1. Cl-modified Cu(100) (7.9 Cl nm⁻² added to the bare surface), recoil ejection of Cl from the surface, chlorine at the very top of the slab, attached through 4 Cl–Cu bonds, recoiling perpendicularly outward, 0 K, 1.01 nm² cell: r2SCAN meta-GGA ⟨d(Cl-Cu)⟩ to the surface before the kick 2.44 angstrom, QTAIM charge of the kicked Cl atom prior to the kick -0.53 e, mean Bader charge on the bonded Cu neighbors before the kick 0.25 e